crystal, space group, system, method, remark, result
triiron aluminide (Fe3Al), Fm-3m, -, PBEsol+DMFT, -, largest local d moment surviving at long times in the paramagnet 2.294 Bohr magnetons; maximum equal-time d-shell moment 2.597 Bohr magnetons
Mg2Fe3P, R-3m, "Fe-site Ru, 1 out of 12", PBEsol+DMFT, not the ground state, largest local d moment surviving at long times in the paramagnet 1.521 Bohr magnetons; maximum equal-time d-shell moment 2.161 Bohr magnetons
SrFe2In3, Cmcm, "Fe-site Ru, 1 out of 8", PBEsol+DMFT, not the ground state, largest local d moment surviving at long times in the paramagnet 2.414 Bohr magnetons; maximum equal-time d-shell moment 2.643 Bohr magnetons
FeCoAl2, P4/mmm, "neutral Al-site vacancy, 32-atom supercell at +2.25% (001) epitaxial strain", PBEsol+DMFT, -, largest local d moment surviving at long times in the paramagnet 1.307 Bohr magnetons; maximum equal-time d-shell moment 2.046 Bohr magnetons
SrRuCoO6, P312, "neutral native O interstitial, calculated in a cell of 27 atoms", PBEsol+DMFT, -, largest local d moment surviving at long times in the paramagnet 0.892 Bohr magnetons; maximum equal-time d-shell moment 1.852 Bohr magnetons
CoPtNi2Al4, I4/mmm, -, PBEsol+DMFT, -, largest local d moment surviving at long times in the paramagnet 0.443 Bohr magnetons; maximum equal-time d-shell moment 1.375 Bohr magnetons
dicobalt boride (Co2B), I4/mcm, "(100) facet, d_slab = 7.4 Å", PBEsol+DMFT, -, largest local d moment surviving at long times in the paramagnet 1.060 Bohr magnetons; maximum equal-time d-shell moment 1.644 Bohr magnetons; m*/m_band 2.475
Rb2MnBr4, I4/mmm, "Rb-site Cs, 1 out of 8", PBEsol+DMFT, -, largest local d moment surviving at long times in the paramagnet 4.855 Bohr magnetons; maximum equal-time d-shell moment 4.870 Bohr magnetons
Sc5CoGa4, P4/mmm, -, PBEsol+DMFT, -, largest local d moment surviving at long times in the paramagnet 0.507 Bohr magnetons; maximum equal-time d-shell moment 1.521 Bohr magnetons; m*/m_band 1.341
BaCrS3, P6_3/mmc, "(10-10) facet, d_slab = 17.1 Å", PBEsol+DMFT, -, largest local d moment surviving at long times in the paramagnet 2.080 Bohr magnetons; maximum equal-time d-shell moment 2.604 Bohr magnetons
Sc3FeGa3Sn2, P-62m, "(10-10) facet, d_slab = 6.0 Å", PBEsol+DMFT, -, largest local d moment surviving at long times in the paramagnet 0.330 Bohr magnetons; maximum equal-time d-shell moment 1.747 Bohr magnetons; m*/m_band 1.089
Sc2TiMnSi2, P-4m2, "neutral H interstitial, calculated in a cell of 24 atoms", PBEsol+DMFT, -, largest local d moment surviving at long times in the paramagnet 1.017 Bohr magnetons; maximum equal-time d-shell moment 2.228 Bohr magnetons
Co4NiIn5, P4/mmm, "(110) facet, d_slab = 4.4 Å", PBEsol+DMFT, -, largest local d moment surviving at long times in the paramagnet 1.272 Bohr magnetons; maximum equal-time d-shell moment 1.716 Bohr magnetons; m*/m_band 3.634
IrCo9, P-6m2, "Ni substituting for Co (site 4 of 5), 11.1% Ni", PBEsol+DMFT, -, largest local d moment surviving at long times in the paramagnet 0.841 Bohr magnetons; maximum equal-time d-shell moment 1.633 Bohr magnetons
Ba2Bi2NiTe2O12, R-3, -, PBEsol+DMFT, -, largest local d moment surviving at long times in the paramagnet 1.865 Bohr magnetons; maximum equal-time d-shell moment 1.903 Bohr magnetons
Ba3MnN3, P6_3/m, "(0001) facet, d_slab = 10.9 Å", PBEsol+DMFT, -, largest local d moment surviving at long times in the paramagnet 1.855 Bohr magnetons; maximum equal-time d-shell moment 2.343 Bohr magnetons
gersdorffite-Pca21 (nickel arsenic sulfide), -, "(010) facet, d_slab = 11.2 Å", PBEsol+DMFT, -, largest local d moment surviving at long times in the paramagnet 0.198 Bohr magnetons; maximum equal-time d-shell moment 1.063 Bohr magnetons; m*/m_band 1.349
2H-tin disulfide, P-3m1, "Sn-site Cu, 1 out of 9", PBEsol+DMFT, -, largest local d moment surviving at long times in the paramagnet 0.032 Bohr magnetons; maximum equal-time d-shell moment 0.408 Bohr magnetons
ScRhGaAl4, P4/mmm, "In substituting for Al, 1 in 16", PBEsol+DMFT, -, largest local d moment surviving at long times in the paramagnet 0.020 Bohr magnetons; maximum equal-time d-shell moment 1.089 Bohr magnetons
WVS4, P-3m1, -, PBEsol+DMFT, -, largest local d moment surviving at long times in the paramagnet 0.524 Bohr magnetons; maximum equal-time d-shell moment 1.825 Bohr magnetons
Mg2MnNi3, P6_3/mmc, -, PBEsol+DMFT, -, largest local d moment surviving at long times in the paramagnet 3.232 Bohr magnetons; maximum equal-time d-shell moment 3.426 Bohr magnetons
FeIr4Al3, P4/mmm, "neutral Ir-site vacancy, calculated in a cell of 32 atoms", PBEsol+DMFT, -, largest local d moment surviving at long times in the paramagnet 2.904 Bohr magnetons; maximum equal-time d-shell moment 3.042 Bohr magnetons
CoIn2, I4/mcm, -, PBEsol+DMFT, -, largest local d moment surviving at long times in the paramagnet 0.246 Bohr magnetons; maximum equal-time d-shell moment 1.401 Bohr magnetons; m*/m_band 1.405
NiZnAs, P4/nmm, -, PBEsol+DMFT, -, largest local d moment surviving at long times in the paramagnet 0.056 Bohr magnetons; maximum equal-time d-shell moment 0.950 Bohr magnetons; m*/m_band 1.204
Li5CuO4, C2/m, "(100) surface, 4.5 Å film", PBEsol+DMFT, -, largest local d moment surviving at long times in the paramagnet 0.023 Bohr magnetons; maximum equal-time d-shell moment 0.787 Bohr magnetons
ordered W0.75Mo0.25Se1.5Te0.5, Imm2, -, PBEsol+DMFT, -, largest local d moment surviving at long times in the paramagnet 0.031 Bohr magnetons; maximum equal-time d-shell moment 1.756 Bohr magnetons
Heusler TiCo2Al, Fm-3m, "(110) facet, d_slab = 6.1 Å", PBEsol+DMFT, -, largest local d moment surviving at long times in the paramagnet 0.223 Bohr magnetons; maximum equal-time d-shell moment 1.611 Bohr magnetons; m*/m_band 1.379
double perovskite LiLa2RuO6, -, "neutral La-site vacancy, calculated in a cell of 40 atoms", PBEsol+DMFT, not the ground state, largest local d moment surviving at long times in the paramagnet 2.074 Bohr magnetons; maximum equal-time d-shell moment 2.472 Bohr magnetons
Sc2TiO5, Cmc2_1, "Sc-site Hf (site 1 of 2), 1 out of 12", PBEsol+DMFT, -, largest local d moment surviving at long times in the paramagnet 0.926 Bohr magnetons; maximum equal-time d-shell moment 1.395 Bohr magnetons
Cs2LiMnH6, P-3m1, "H-site O, doped with 16.7% oxygen", PBEsol+DMFT, -, largest local d moment surviving at long times in the paramagnet 3.157 Bohr magnetons; maximum equal-time d-shell moment 3.370 Bohr magnetons
Fe26Ir, Fm-3m, -, PBEsol+DMFT, -, largest local d moment surviving at long times in the paramagnet 0.697 Bohr magnetons; maximum equal-time d-shell moment 1.962 Bohr magnetons
BiCrS3, P-1, -, PBEsol+DMFT, -, largest local d moment surviving at long times in the paramagnet 3.131 Bohr magnetons; maximum equal-time d-shell moment 3.331 Bohr magnetons